Simulation summary

amorphous indium gallium zinc oxide with an atomic ratio of In:Ga:Zn = 10:1:1, O atom (neighbours Ga at 1.82 Å (which has 4 O), In at 2.08 Å (4 O), In at 2.17 Å (5 O); 2.42 Å from the defect) at an O vacancy (charge +2; the missing O was bonded to 3 In and 1 Ga; nearest metals Ga at 2.2 Å, In at 2.3 Å, In at 2.8 Å and Ga at 3.9 Å) / r2SCAN ΔSCF (remark: not checked against measurements; a learned potential made the glass; includes a lasting rearrangement of the glass; without the cell's charged background, about 0.2 eV higher per unit of positive charge) / O 1s core-level shift (CLS) from the mean O binding energy in the pristine film 0.62 eV
rutile SnO2, tin-site aluminum neighboring tin-site aluminum, charge -1, spin 1/2, about Cs symmetry, nucleus: Al with 6 O at 1.89 to 2.11 Å, part of the defect, 2.11 Å from the atom with the most spin / PBEsol on HSE06 geometries / quadrupole coupling constant C_Q(²⁷Al) -3.29 MHz / net spin within the atom's Voronoi cell -0.006 electrons